HSE run on TiVO4 in Pmma, (110) surface, film thickness 6.6 Å (remark: doubtful) finished: E_vac − E_CBM = 5.21 eV
GGA-PBEsol run on ordered W0.5Mo0.5S1.5Se0.5, neutral Se monovacancy in a sheet, 36 atoms per supercell (remark: doubtful) finished: E_vac − E_CBM = 4.70 eV
r²SCAN run on Rb2K2OBr2 in I4/mmm, (100) surface, 10.3 Å film finished: E_vac − E_CBM = 1.24 eV
GGA-PBEsol run on Ag3Cd2BiO6 in C2/m, (010) surface, film thickness 5.1 Å finished: E_vac − E_CBM = 4.98 eV
optPBE-vdW run on ordered Cd0.8Zn0.2Se0.4Te0.6 in R3m, (11-20) surface, film thickness 8.8 Å finished: E_vac − E_CBM = 4.27 eV
GGA-PBEsol run on BeGeN2 in Pna2_1, (010) surface, film thickness 11.8 Å finished: E_vac − E_CBM = 3.52 eV
vdW-DF-C09 run on Y2HfO5 in Cmcm, (001) surface, film thickness 5.4 Å finished: E_vac − E_CBM = 1.12 eV
GGA-PBEsol run on wolframite-type MgMoO4, (010) surface, film thickness 17.1 Å finished: E_vac − E_CBM = 4.16 eV
HSE run on Zn4S3Te in R3m, (11-20) surface, 7.8 Å film finished: E_vac − E_CBM = 3.24 eV
r²SCAN run on CdSn7O8 in Pmm2, sheet, 2 layers thick (remark: doubtful) finished: E_vac − E_CBM = 4.42 eV
HLE16 run on Cs2TlSb in Imm2, (100) surface, film thickness 13.8 Å finished: E_vac − E_CBM = 1.39 eV
GGA-PBEsol run on In3Ga3SSe5, Zn dopant on a Ga site (next to 1 In, 2 S and 1 Se) in a sheet, sublattice concentration 1/9 finished: E_vac − E_CBM = 5.54 eV